DFT results

non-crystalline silicon zinc oxide (Zn/(Si+Zn) = 0.18) by DFT-r2SCAN (remark: a learned potential made the glass) -> zero-frequency dielectric constant 5.10
non-crystalline BSiON (20.5 at.% B, 17.4 at.% Si, 55.3 at.% O and 6.8 at.% N) by r2SCAN+rVV10 (remark: a learned potential made the glass) -> mass density ρm 2.100 g/cc, Young's modulus 51.0 GPa, average number of nearest neighbors per cation 3.43, average bond length 1.518 Å, ΔE_form -2.50 eV atom⁻¹
non-crystalline hafnium silicon magnesium oxide (Si/(Hf+Si+Mg) = 0.18, Mg/(Hf+Si+Mg) = 0.08) by r2SCAN with HSE06's shift (remark: a learned potential made the glass) -> calculated Tauc gap energy ET 5.65 eV, n (λ = 633 nm) 1.969
non-crystalline zinc indium aluminum oxide (In/(Zn+In+Al) = 0.22, Al/(Zn+In+Al) = 0.13) by DFT-r2SCAN (remark: a learned potential made the glass) -> zero-frequency dielectric constant 12.4